DFT results

CdZnAsBr (R3m, no. 160) by r2SCAN+rVV10 -> energy of formation -0.4 eV/atom
SrCu3Si (P4/nmm, no. 129) by DFT (r2SCAN) -> volume 18 Å³/atom
HfTi2C3 (P-3m1, no. 164) by DFT (r2SCAN) -> elastic constant (C11) 504 GPa, elastic constant (C12) 126 GPa, elastic constant (C13) 130 GPa, elastic constant (C33) 498 GPa, elastic constant (C44) 191 GPa, elastic constant (C14) 3.2 GPa
Cs3Pm3PuS8 (R-3m, no. 166) by r2SCAN+rVV10 shifted to the HSE06 gap -> refractive index at long wavelengths 2.14, electronic permittivity 4.57, refractive index at 589 nm 2.27, birefringence at long wavelengths 0.161, birefringence at 589 nm 0.261, onset of direct absorption at 1 per μm 2.36 eV
Mg2Ni2Zn (Immm, no. 71) by DFT (r2SCAN) -> colour CIELAB (L*) 81, colour CIELAB (a*) -2, colour CIELAB (b*) 8, colour CIELAB (C*) 8
Pd6Pt5Cu (Cmmm, no. 65) by DFT (r2SCAN) -> electrons per atom (filled shells, Pd 4d) 9.2, band centre from the Fermi level (filled shells, Pd 4d) -2.77 eV, electrons per atom (filled shells, Pt 5d) 9.0, band centre from the Fermi level (filled shells, Pt 5d) -3.03 eV, electrons per atom (filled shells, Cu 3d) 9.8, band centre from the Fermi level (filled shells, Cu 3d) -1.99 eV
Tl2MgUTe4 (P2/m, no. 10) by r2SCAN+rVV10 -> states at Fermi level with spin-orbit coupling 0.30 per eV per atom
Ti4WAu3 (P4/mmm) by DFT (r2SCAN) -> interband ε2 (3 eV) 12, interband ε2 (5 eV) 10
IrIn2Sn (Cmcm, no. 63) by DFT (r2SCAN) -> unscreened plasma energy of free electrons 4.10 eV, least unscreened plasma energy over polarisations 3.70 eV, lowest plasmon 13.65 eV, sunlight absorbed by an opaque piece 41 %, daylight through a 10 nm film 18 %, width of hyperbolic range 0.00 eV
Sc2RuZn3 (P6_3/mmc, no. 194) by DFT (r2SCAN) -> unscreened plasma energy of free electrons 3.93 eV, least unscreened plasma energy over polarisations 3.77 eV, lowest plasmon 14.56 eV, plasmonic quality −ε1/ε2 at 633 nm 0.05, sunlight absorbed by an opaque piece 39 %, daylight through a 10 nm film 21 %
K3Y2ScO6 (C2/m, no. 12) by DFT (r2SCAN) -> energy of formation -3.0 eV/atom
FeNi2Zn (Pmmm, no. 47) by DFT (r2SCAN) -> interband ε2 (3 eV) 13, interband ε2 (5 eV) 6.5
C4H8CdF4MoN2O4 (P3_221, no. 154) by r2SCAN+rVV10 -> electrons per atom (filled shells, Mo 4d) 3.2, band centre from the valence band top (filled shells, Mo 4d) -4.61 eV, electrons per atom (filled shells, C 2p) 2.8, band centre from the valence band top (filled shells, C 2p) -5.02 eV, electrons per atom (filled shells, O 2p) 4.8, band centre from the valence band top (filled shells, O 2p) -3.13 eV
CsTlCuCl6 (C2) by r2SCAN+U+rVV10 -> band centre from the valence band top (filled shells, Cu 3d) -3.24 eV, electrons per atom (filled shells, Cl 3p) 5.5, band centre from the valence band top (filled shells, Cl 3p) -1.55 eV
Mn2F7 (C2/c) by r2SCAN+U+rVV10 -> net moment 0.0 μB/atom
Cu3Au3Zn8 (P-1, no. 2) by DFT (r2SCAN) -> mean Bader basin volume (Cu) 12.9 Å³, mean Bader basin volume (Au) 21.1 Å³, mean Bader basin volume (Zn) 13.4 Å³